- monoclinic ordered Ge0.4Si0.6O2 [C2]: MACE-MPA-0 (machine-learned potential) shear modulus (Hill average) 10.18 GPa, Young's modulus (Hill average) 25.15 GPa
- orthorhombic lithium scandium cobalt fluoride Li2ScCoF7 [Imma]: PBE+U volume 13 Å³/atom